Task: estimate the r²SCAN result for an unsupported (100) film with a thickness of 1.02 nm, made of cubic Al₃Sc [Pm3̄m] (5 atomic layers, both faces Al-terminated, with 6 F atoms/nm² adsorbed in an ordered layer on the top face, 300 K, current along [010], by projection on atomic spheres).
Answer: G_ads/G_total (ballistic, adsorbed F) 3.6 %, layer-resolved ballistic conductance fraction (layer 1 from the top, Al plane) 15.2 %, fraction of the ballistic conductance carried by layer 2 from the top (Al/Sc) 32.5 %, layer-resolved ballistic conductance fraction (layer 3 from the top, Al plane) 9.1 %, fraction of the ballistic conductance carried by layer 4 from the top (Al/Sc) 27.9 % and layer-resolved ballistic conductance fraction (layer 5 from the top, Al plane) 11.7 %